Simulation summary

When interstitial Ti in monoclinic HfO2 (P21/c) (net spin 0 μB at charge 0 and 1 μB at charge -1) is calculated with DFT-r2SCAN (remark: the spin is unsure; a lower electronic state was found; from an extrapolated curve; such barriers missed their lab check, and real ones can be far lower), the activation barrier for capture of an electron at charge 0, Marcus model is 0.10 eV. We ran DFT-HSE06 on a substitutional sulfur atom next to a nickel interstitial in diamond cubic Si (Fd3̄m) (net spin 0 μB at charge 0 and 1 μB at charge -1, in a metastable form at charge 0) (remark: it has rearranged away from the named sites; such barriers missed their lab check, and real ones can be far lower) and found that its activation barrier for capture of an electron at charge 0, Marcus model is 0.19 eV and its hole capture barrier from Marcus theory (initial charge state -1) is 0.88 eV.